Zn5Sm (F-43m) was studied in PBE, where its crystal density equals 7.27 g/cm³, its E_hull (compound itself excluded from the hull) equals 167 meV atom⁻¹ and its Fermi-level density of states equals 0.33 per eV per atom.

In the lab, CoMg2H5 (P4/nmm) shows a density of 2.882 g/cm³. Within r2SCAN, CoMg2H5 (I4/mmm) (treated as non-magnetic) is found to have a crystal density of 2.96 g/cm³, a cohesive energy of 2.72 eV per atom and a Fermi-level density of states of 0.386 per eV per atom.

In experiments on VMnLiF6 (trigonal, LiMnGaF6 type, P321), the density is 3.705 g/cm³ (X-ray density). Within r2SCAN+U, VMnLiF6 (P4_2nm) is found to have a crystal density of 3.59 g/cm³.

Ir4NbHfB4 (P1) was studied in r2SCAN, where its crystal density equals 15.29 g/cm³, its cohesive energy equals 7.25 eV per atom and its Fermi-level density of states equals 0.33 per eV per atom.

Within r2SCAN, FeZr2H5 (I4/m) is found to have a crystal density of 5.80 g/cm³, an E_hull (compound itself excluded from the hull) of 58 meV atom⁻¹, a cohesive energy of 3.88 eV per atom and a Fermi-level density of states of 0.29 per eV per atom.

LuLiOF2 (Pnma) was studied in r2SCAN, where its crystal density equals 6.66 g/cm³ and its cohesive energy equals 5.81 eV per atom.

In the lab, ScSb (Fm-3m) shows a cohesive energy of 774 kJ/mol, or 4.01 eV per atom (heats of formation). Within PBE, rock-salt ScSb (Fm-3m) is found to have a crystal density of 5.43 g/cm³, an E_hull (compound itself excluded from the hull) of -168 meV atom⁻¹, a cohesive energy of 4.35 eV per atom and a Fermi-level density of states of 0.18 per eV per atom.

Cu3CrF12 (R-3c) was studied in r2SCAN+U, where its crystal density equals 4.37 g/cm³.

PbGaBaH (P3m1) was studied in HSE06, where its crystal density equals 6.84 g/cm³ and its E_hull (compound itself excluded from the hull) equals 17 meV atom⁻¹.

Within r2SCAN+rVV10, SmSbTe (P4/nmm) is found to have a crystal density of 7.62 g/cm³, an E_hull (compound itself excluded from the hull) of -102 meV atom⁻¹ and a Fermi-level density of states of 0.21 per eV per atom.

Within vdW-DF-cx, PbSbO2I (Cmmm) is found to have a crystal density of 7.56 g/cm³ and an E_hull (compound itself excluded from the hull) of 10 meV atom⁻¹.

K4CsBr5 (I4/mmm) was studied in r2SCAN+rVV10, where its crystal density equals 3.01 g/cm³, its E_hull (compound itself excluded from the hull) equals 34 meV atom⁻¹ and its cohesive energy equals 3.15 eV per atom.

Within r2SCAN+U, Re2SiO6 (P-31m) is found to have a crystal density of 9.96 g/cm³ and an E_hull (compound itself excluded from the hull) of 80 meV atom⁻¹.

Experimentally, CuTe (Pmmn) has a density of 7.09 g/cm³ (orthorhombic, 298 K) and a cohesive energy of 578 kJ/mol (heats of formation). Within r2SCAN, vulcanite CuTe (Pmmn) is found to have a crystal density of 6.57 g/cm³, a cohesive energy of 3.16 eV per atom and a Fermi-level density of states of 0.35 per eV per atom.

Within r2SCAN+U, Co2YKO5 (P4/mmm) is found to have a crystal density of 4.96 g/cm³ and an E_hull (compound itself excluded from the hull) of 48 meV atom⁻¹.

PH2F3 (P1) was studied in r2SCAN+D4, where its crystal density equals 2.24 g/cm³ and its E_hull (compound itself excluded from the hull) equals 8 meV atom⁻¹.